formula & symmetry & system & functional & theoretical bandgap [eV] & experiment \\
\hline
BaAg$_2$InSn(100) surface & Imm2 & 9.4 Å thin film & SG4 & 0.0 & - \\
PtNi$_5$Al$_6$(010) surface & Cmmm & 6.2 Å thin film & GGA-PBEsol & 0.0 & - \\
TaWS$_2$Se$_2$ & Cm & atomically thin sheet, 1-layer & r²SCAN+SOC & 0.0 & - \\
Ca$_3$Zn$_9$InGa$_2$ & Fmm2 & - & BEEF-vdW & 0.0 & - \\
InAl$_2$P$_3$ & C2/m & - & HSE & 1.2 & - \\
HfPt$_2$ & - & (101)-oriented film, film thickness ca. 13 Å, Miller indices {301} referred to the underlying tetragonal lattice & optB88-vdW & 0.0 & - \\
La$_4$CuZn(110) surface & P4/mmm & 10.5 Å thin film & GGA-PBEsol & 0.0 & - \\
Ti$_8$Al & I4/mmm & - & HSE03 & 0.0 & - \\
CaAs$_2$(001) surface & Pnma & 15.5 Å thin film & r²SCAN & 0.0 & - \\
RuIr$_8$ & I4/mmm & - & HSE & 0.0 & - \\
Nb$_2$Al$_3$ & C2/m & - & MS1 & 0.0 & - \\
Zr$_2$TiC$_2$(010) surface & C2/m & 7.0 Å thin film & LDA & 0.0 & - \\
ordered Al$_{0.75}$Ga$_{0.25}$Sb$_{0.5}$As$_{0.5}$ & Amm2 & - & sX-LDA & 0.9 & - \\
TiV$_2$Mo & - & (110)-oriented film, thickness ~9 Å, Hf replacing the outermost Ti atoms & HSE & 0.0 & - \\
Rh$_5$CoAl$_4$(110) surface & P4/mmm & 6.3 Å thin film & HSE & 0.0 & - \\
RhPt$_2$B(100) surface & Pmmn & 6.9 Å thin film & HSE12s & 0.0 & - \\
SrLa$_7$ & Immm & - & MS1 & 0.0 & - \\
ordered Hf$_{0.75}$Zr$_{1.25}$Au$_2$In & Amm2 & - & optB86b-vdW & 0.0 & - \\
WMo$_2$S$_3$Te$_3$ & Cm & atomically thin sheet, 1-layer & LDA & 1.0 & - \\
Co$_3$Zn$_2$Ge$_2$ & - & (0001)-oriented film, ~13 Å thick, indexed on the ordered crystal's axes, outermost Zn replaced by Ag & LDA & 0.0 & - \\
bct Sn & I4/mmm & (101) surface, 12.8 Å film & LDA & 0.0 & bulk Sn (α (gray tin), Fd-3m): band gap = 0.0 eV (zero-gap) \\
Na$_2$AgAsS$_4$(100) surface & I-4 & 3.5 Å thin film & GGA-PBEsol & 2.1 & - \\
SrCaZnN$_2$ & I4mm & - & r²SCAN+SOC & 1.1 & - \\
V11Ru & Immm & - & r²SCAN+SOC & 0.0 & - \\